First-principles data

Formula, Space group, System, Method, Remark, Result, observed
L12 Pt₃Ni, Pm3̄m, -, GGA-PBE, -, average volume per atom 14.6 A^3/atom, -
GeSi₃O₈, C2, -, revPBE, -, calculated direct band gap 5.020 eV, -
Ni₃Cu₃InBi, Pm, -, SevenNet-l3i5 (machine-learned potential), doubtful: it relaxed to a cell whose proportions differ from the given one's by over 8%, K0 110 GPa, -
RbBaFeO₃, Cmce, -, r2SCAN meta-GGA, -, maximum atom-resolved spin moment 3.840 μB, -
Al₂PAs, P3m1, -, WC, -, calculated electronic band gap 1.61 eV, -
CdBi₂, P6/mmm, cell parameters taken from TlBi₂, PET-OMAD-S (machine-learned potential), -, elastic tensor component C11 49.63 GPa; elastic tensor component C12 51.41 GPa; elastic tensor component C13 15.48 GPa; elastic tensor component C33 79.90 GPa; elastic tensor component C44 4.92 GPa, -
RuAs, Pnma, -, PET-OMat-S (machine-learned potential), -, average volume per atom 15.5 A^3/atom, -
SnSi3Ge4, Amm2, +3.6% shear strain between [100] and [001], GGA-PBE, -, calculated electronic band gap 0.00 eV, -
In₂TeS, R3̄m, -, PET-OMAD-S (machine-learned potential), -, lowest optical-branch frequency at the BZ center (negative for an imaginary mode) 76.93 cm^-1, -
nickel (Ni), -, (111)-layered antiferromagnetic order, GGA-PBE, -, net spin moment 0.00 μB/atom, "Ni (fcc, Fm-3m): saturation moment per atom 0.6 μB"
LiCa₂In, Fm3̄m, -, MACE-MPA-0 (machine-learned potential), -, polycrystalline longitudinal sound velocity 4.142 km/s; transverse elastic wave velocity in the polycrystal 2.506 km/s; Debye temperature derived from elastic moduli 267.7 K, -
Co₂GeSi, P2₁, "[100] axis strained by +2%, remaining dimensions unchanged", GGA-PBEsol, -, mean nearest-neighbour distance 2.327 Å; shortest Co nearest-neighbour distance 2.306 Å; first-shell Co bond distance (max.) 2.829 Å, -
RuWN2, P3m1, -, DFT-LDA, -, calculated electronic band gap 0.00 eV, -
SnSb₂Se₂Te₂, R3̄m, (0001)-plane biaxial strain: +0.8%, DFT-LDA, -, DOS near EF (about ±0.2 eV) 0.289 states/eV per atom; strain energy 0.792 meV/atom; mean biaxial stress (tension positive) 0.501 GPa, -
Rb₆ClBr₅, C2/m, "(100) biaxial strain, ε∥ = +1%, ε⊥ = 0", GGA-PBEsol, -, electron effective mass 0.32 m₀, -
Na₂AgScF₆, Fm3̄m, -, GGA-PBEsol, without LO-TO splitting, ω_max(Γ) 557 cm^-1, -
Zr₆Fe₇Zn₁₆, Fm3̄m, -, GGA-PBE, -, formation energy -0.10 eV per atom, -
HfSiC2, P3m1, -, GGA-PBE, -, average volume per atom 13.3 A^3/atom, -
TaNbSb₂O₁₀, Pm, -, HSE06 hybrid DFT, -, calculated electronic band gap 3.02 eV, -
Y₃Se₄, -, two-dimensional crystal, WC, -, calculated electronic band gap 0.00 eV, -
WMoS₂Se₂, P6̄m2, -, DFT-LDA, -, harmonic mean of the directional hole effective masses 0.784 m₀, -
Sc₅AlN₆, C2/m, -, PET-OMat-S (machine-learned potential), -, K0 198 GPa, -
Li₂MnN₂, P3̄m1, [11̄00] axis strained uniaxially by -1.5%, GGA-PBEsol, -, lowest optical-branch frequency at the BZ center (negative for an imaginary mode) 312.0 cm^-1, -
ScSn₂TaO₆, Pmm2, -, LAK, -, calculated direct band gap 2.603 eV, -